DFT results

Ti4PbSiN2 [P2/m]
functional: r2SCAN+rVV10
volume per atom: 14 Å^3/atom

(100)-oriented trirutile Ta2VO6 surface, 9.5 Å film
functional: PBEsol+U
remark: not the ground state
maximum local spin moment: 2.604 Bohr magnetons

(100)-oriented Sb2OS2 surface [Cmc21], 5.8 Å film
functional: PBEsol
remark: doubtful: the cells may differ in a second way, such as a distortion that only some of them made, so their differences needn't come from the stated change
ionization potential (IP): 5.2 eV

ordered CuAl0.25Ga0.75Te2 [C2]
functional: PBEsol
directionally averaged hole effective mass (harmonic mean): 0.141 m0
enthalpy of mixing ΔH_mix from the I-42d end members CuGaTe2 and CuAlTe2: 0.344 meV/atom